Simulation summary

[PBEsol] hafnium silver silicide HfAgSi2 (space group P4/nmm): C33 = 185.5 GPa, C44 = 83.93 GPa, Poisson's ratio νH in the Hill approximation = 0.262, longitudinal wave speed cL in a polycrystal = 5.218 km s⁻¹, shear sound speed (polycrystalline) = 2.962 km s⁻¹, Debye temperature ΘD from the average sound velocity = 387.2 K
[LDA] dibarium trisilicate (Ba2Si3O8) (space group P21), +1.5% biaxial strain in the (001) plane (remark: doubtful): hole effective mass mh* harmonically averaged over directions = 4.559 m_0